{"compound": "loss of one H atom from adsorbed CH₃NCH₂CHN(CH₂)CH₃ to the Co/Si-terminated CoSi(100) surface, leaving CH₃N(CH₂)CHCHNCH₃* and H*", "method": "harmonic transition-state theory on RPBE//rev-vdW-DF2", "log10 of the forward rate constant in s⁻¹ (200 °C)": 2.5, "log10 of the forward rate constant in s⁻¹ (300 °C)": 4.5, "log10 of the forward rate constant in s⁻¹ (400 °C)": 5.8, "log10 of the backward rate constant in s⁻¹ (300 °C, per site at unit coverages)": 2.0}
{"compound": "AlN", "system": "Mg–H defect pair (Mg_Al–Hᵢ), energetically preferred configuration in each charge state", "method": "DFT-HSE06", "remark": "not checked against measurements", "transition level above valence band (+1/0) [eV]": 0.12, "pressure coefficient of the transition level's height above the valence band (+1/0) [meV/GPa]": -4, "pressure coefficient of the transition level's depth below the conduction band (+1/0) [meV/GPa]": 48}